Simulation summary

Formula	Symmetry	Theory	Remark	Orientationally averaged effective hole mass (harmonic average) [m_0]
AgAl3P2Se2	P-4m2	r²SCAN	doubtful	0.582